Simulation summary

In2S2Se2Zn (P1, #1), negative charge carriers (e⁻) by r2SCAN with spin–orbit coupling → maximum power factor divided by relaxation time at 300 K 1.7 ×10¹⁰ W/(m K² s), maximum power factor divided by relaxation time at 600 K 4.6 ×10¹⁰ W/(m K² s), maximum power factor divided by relaxation time at 900 K 8.1 ×10¹⁰ W/(m K² s)
AsNiSe (P213, #198) by r2SCAN → electron-phonon interaction constant λ_el-ph 0.26, Σλ_ν/λ for the three lowest phonon branches (ν = 1–3) 13 %, T_c 0.00 K, anisotropic superconducting transition temperature 0.00 K, electronic specific heat coefficient γ including electron-phonon enhancement 4.6 mJ/(K² mol of formula units), density of states at the Fermi level for both spins 0.52 per eV per atom
NbS2 (niobium disulfide) (R-3m, #166) by r2SCAN+rVV10 → pressure dependence ∂ν_i/∂P of the highest-frequency vibration 3.3 cm-1/GPa, mode Grüneisen parameter γ of the highest optical phonon 0.31, lowest mode gamma of vibrations at 50 cm-1 or higher 0.31, elastic bulk modulus 38 GPa; vs observed: NbS2 (phase not stated): bulk modulus = 57 GPa
BaGdCuSe3 (Cmcm), at 600 K by r2SCAN+rVV10 → median velocity of phonons carrying heat along the best-conducting direction 1.6 km s⁻¹, τ_median of heat carriers along the axis of largest κ 5.1 ps
NiVSbO6 (P-31c) by r2SCAN+U (remark: has imaginary modes; without LO-TO splitting) → highest phonon wavenumber at q = 0 (without LO–TO splitting) 709 cm^-1
MgSeO3 (Pnma) by r2SCAN → static k value 9.3
Pa(SeO3)2F (C2/c) by r2SCAN (remark: has imaginary modes) → phonon ω_min (imaginary modes negative) -24 cm^-1, highest lattice vibrational frequency 910 cm^-1, highest LO phonon frequency at Γ 910 cm^-1
Tm2Sn2O7 (Fd-3m) by r2SCAN (remark: 4f levels left out) → theoretical minimum direct band gap 3.55 eV, theoretical band gap with SOC 3.54 eV, theoretical smallest direct gap including spin–orbit coupling (SOC) 3.54 eV